First-principles data

According to r2SCAN+rVV10, MoOCl₄ precursor or reactant on an unpassivated monoclinic WO₃(001) surface (not dissociated, surface concentration 0.92E14 cm-2) has a shortest interfacial Cl-W bond, adsorbate Cl to substrate W of 2.81 angstrom, a shortest interfacial Mo-O bond, adsorbate Mo to substrate O of 2.26 angstrom, a largest Δr(Mo–Cl) upon adsorption of 0.159 angstrom and a largest Δr(Mo–O) upon adsorption of 0.003 angstrom.

At the rev-vdW-DF2 level, BCl₂_ads on tungsten (110) (remark: some starts fell apart, so it may be short-lived) shows a nearest-neighbour Cl_ads–W_surf distance of 2.59 angstrom, a nearest-neighbour B_ads–W_surf distance of 2.21 angstrom and a longest Cl-B bond length in the adsorbate of 1.94 angstrom.